1. Co1 Cu1 Pd1 Sn1 in Pmm2, no. 25: PET-OMat-S (machine-learned potential) bulk modulus B 125 GPa